TiPtS4 (P-3m1, trigonal) / r²SCAN+D3(BJ)-ATM / ΔE_f: -1.1 eV per atom
NbMo3S8 (R3m, rhombohedral) / rev-vdW-DF2 / DOS near E_F (about ±0.4 eV): 0.346 states/eV per atom
La2Al2S (R-3m) / DFT (r2SCAN) / volume: 26 Å³/atom
Si2CGe (Fmm2, orthorhombic), [001] axis strained by -2.4%, remaining dimensions unchanged / DFT (r2SCAN) / average nearest-neighbor distance: 1.944 angstrom / shortest Si–X distance (X in the first shell): 1.913 angstrom / distance from Si to its farthest first-shell neighbor: 1.913 angstrom
Ta4Mo (R-3m, rhombohedral) / hybrid DFT (HSE06) / volume: 17 Å³/atom
Rh2Sb (Fm-3m) / MACE-MPA-0 (machine-learned potential) / ΔE_f: -0.3 eV per atom
ZrNbGe2Sb2 (P4mm, tetragonal), biaxially strained by -3% in the (001) plane / r²SCAN+D3(BJ) / DOS near E_F (about ±0.2 eV): 0.246 states/eV per atom / E_strain: 29.66 meV/atom / mean biaxial stress (tension positive): -8.224 GPa
InScAl2Sb4 (I-4, tetragonal) / HISS / computed direct gap E_g,dir: 1.927 eV / harmonic mean of the directional hole effective masses: 0.433 m_e
SrCaNCl (R-3m) / hybrid DFT (HSE06) / volumetric mass density: 3.503 g/cm³ / average nearest-neighbor distance: 2.645 angstrom / a: 3.765 angstrom / c-axis lattice parameter: 41.06 angstrom / average distance from the Cl site to its 6 nearest neighbors: 3.052 angstrom
Ti2Se (P63/mmc, hexagonal), at the lattice parameters of Ti2S / DFT (r2SCAN) / DOS near E_F (about ±0.2 eV): 0.555 states/eV per atom
MgIr2Sn2 (P-3m1, trigonal) / MS0 / DOS near E_F (about ±0.2 eV): 0.392 states/eV per atom
Mg2Cd (C2/c, monoclinic) / DFT (PBEsol) / electron-phonon mass enhancement parameter λ: 0.297 / electron mean free path at 300 K: 17.66 nm
CaLaSe2 (R-3m, rhombohedral) / SevenNet-l3i5 (machine-learned potential) / ΔE_f: -2.0 eV per atom
MoPt2Zn (P4/mmm, tetragonal) / DFT (PBEsol) / ΔE_f: -0.5 eV per atom
ScSbNi2O6 (R3, rhombohedral), (11-20) in-plane biaxial strain of -1.5%, no out-of-plane cell relaxation / DFT (r2SCAN) (remark: not the ground state) / softest optical mode frequency at q = 0 (negative if unstable): 183.2 cm⁻¹
α-quartz SiO2 (P3221) / PBEsol0 (remark: doubtful: it includes the strain energy of another functional's geometry) / relative energy vs. the C2221 polymorph: 1.72 meV/atom
marcasite-type ruthenium ditelluride / PBEsol on HSE06 bands with spin–orbit coupling / hole mobility μ_h at 300 K (averaged over directions): 329.7 cm²/Vs
LaHCl2 (R3m, rhombohedral) / SCAN (remark: doubtful: it includes the strain energy of another functional's geometry) / ΔE_f: -2.1 eV per atom
ThCr2Si2-type BaRh2As2 (I4/mmm) / HISS (remark: without LO-TO splitting) / highest optical phonon frequency at Γ: 264 cm⁻¹
BeZnTeS (Pm, monoclinic) / SevenNet-l3i5+D3(BJ) (machine-learned potential) / shear modulus (VRH average): 27.32 GPa / isotropic Young's modulus in the Voigt–Reuss–Hill (VRH) scheme: 71.42 GPa / maximum phonon frequency at Γ (simulation cell): 476.4 cm⁻¹ / mixing energy relative to BeZnTe2 and BeZnS2 in the Pmn21 structure: 83.00 meV/atom / Poisson's ratio (Voigt–Reuss–Hill average): 0.307 / longitudinal sound speed in the polycrystalline material: 4.563 km s⁻¹
CsBrF2 (Pnnm, orthorhombic) / DFT (r2SCAN) / volumetric mass density: 3.746 g/cm³ / average nearest-neighbor distance: 2.246 angstrom / a: 5.872 angstrom / b-axis length: 7.700 angstrom / c-axis lattice parameter: 4.918 angstrom / average bond length from Br to its 2 closest atoms: 1.973 angstrom
In3AlSb2As2 (R3m) / DFT (PBEsol) / softest optical mode frequency at q = 0 (negative if unstable): 27.70 cm⁻¹
VRuF6 (R-3) / hybrid DFT (HSE06) / volume: 13 Å³/atom
NaZrAsO5 (C2/c) / DFT (PBEsol) / electron effective mass: 0.54 m_e
ZnHgSn2As4 (I-4) / DFT (r2SCAN) / volumetric mass density: 6.207 g/cm³ / average nearest-neighbor distance: 2.537 angstrom / a: 5.996 angstrom / c-axis lattice parameter: 11.95 angstrom / average bond length from Hg to its 4 closest atoms: 2.641 angstrom / average bond length from Zn to its 4 closest atoms: 2.480 angstrom
MgCuSi (P4/nmm, tetragonal) / hybrid DFT (HSE06) / volume: 16 Å³/atom
chalcopyrite copper gallium ditelluride, [110] axis strained by +3%, remaining dimensions unchanged / hybrid DFT (HSE06) / computed direct gap E_g,dir: 1.194 eV / E_strain: 6.788 meV/atom / uniaxial tensile stress (negative in compression): 2.550 GPa; vs lab value: unstrained CuGaTe2 (chalcopyrite, I-42d): band gap = 1.24 eV (direct)
InO (indium(II) oxide) (I4/mmm, tetragonal) / DFT (PBEsol) / volumetric mass density: 5.973 g/cm³ / average nearest-neighbor distance: 2.196 angstrom / a: 3.917 angstrom / c-axis lattice parameter: 9.480 angstrom / average distance from the In site to its 3 nearest neighbors: 2.196 angstrom
ordered Ta0.5Nb0.5W (Immm, orthorhombic) / PET-OMat-S (machine-learned potential) / maximum phonon frequency at Γ (simulation cell): 242.6 cm⁻¹
In2AlSb3 (Cm) / DFT-LDA / DOS near E_F (about ±0.2 eV): 0.400 states/eV per atom
Sc2AgAl (P4/mmm) / AM05 / ΔE_f: -0.4 eV per atom
RaSr2S3 (P-3m1, trigonal) / PET-MAD-S 1.6 (machine-learned potential) / volume: 30 Å³/atom